At the MACE-MPA-0 (machine-learned potential) level, Cu5Zn2Al [I4/mmm, no. 139] shows a bulk modulus K of 118 GPa.